{"compound": "TiWAl₆", "space_group": "#12", "system": "V(Al)[0] (next to 8 Al, 2 Ti and 2 W), 24-atom cell, from the pure elements", "method": "PET-OMat-S (machine-learned potential)", "E_f [eV]": 1.59}
{"compound": "NbAsP", "space_group": "#12", "system": "P(As)[0], 36-atom cell, from the pure elements", "method": "r²SCAN", "remark": "doubtful: it includes the strain energy of another functional's geometry", "E_f [eV]": -0.27}
{"compound": "monoclinic H₂CdO₂", "system": "Cu(Cd), 1 in 6", "method": "GGA-PBEsol", "unit-cell parameter a [angstrom]": 6.486, "unit cell dimension b [angstrom]": 9.963, "c-axis length [angstrom]": 3.343, "per-atom volume change ΔV/V_0 [%]": -3.648}
{"compound": "MoFeP (010) surface", "space_group": "#62", "system": "7.3 Å film", "method": "optB88-vdW", "remark": "doubtful: it includes the strain energy of another functional's geometry", "surface energy γ [J/m²]": 2.99}
{"compound": "In₂Sn (010) surface", "space_group": "#12", "system": "8.4 Å film", "method": "GGA-PBEsol", "surface energy γ [J/m²]": 0.52}
{"compound": "LiAuO₂", "space_group": "#15", "system": "Co(Au), 25% Co", "method": "r²SCAN", "net spin magnetisation per cell [μ_B]": 2, "maximum site-projected spin moment [μ_B]": 1.734}
{"compound": "ordered MoS₀.₂₅Te₁.₇₅", "space_group": "#156", "system": "V(Te)[0] (site 3 of 7), 36-atom cell, from the pure elements", "method": "LDA", "remark": "doubtful: it includes the strain energy of another functional's geometry", "E_f [eV]": 3.02}
{"compound": "InAlBAs₃", "space_group": "#156", "method": "GGA-PBE", "N(E) within ~0.2 eV of E_F [states/eV per atom]": 0.056, "G_VRH [GPa]": 35.25, "Hill-averaged Young's modulus [GPa]": 89.99, "C11 [GPa]": 104.4, "C12 [GPa]": 43.10, "C13 [GPa]": 37.83}
{"compound": "1H-CaAlSi", "space_group": "#187", "method": "GGA-PBEsol", "ΔE_f [eV per atom]": -0.40}
{"compound": "Hf3SnS6Se2", "system": "sheet", "method": "HSE", "remark": "doubtful: it includes the strain energy of another functional's geometry", "mixing enthalpy ΔH_mix with respect to Sn₂S₃Se and Hf₂S₃Se in the same 2D structure [meV per atom]": 38.53}
{"compound": "AuGaTe2", "space_group": "R3m", "system": "(11-20) surface, 4.5 Å film", "method": "PET-OMat-S (machine-learned potential)", "surface energy γ [J/m²]": 0.04}
{"compound": "Co₂PtCu (110) surface", "space_group": "#47", "system": "6.3 Å film", "method": "GGA-PBEsol", "WF [eV]": 5.23}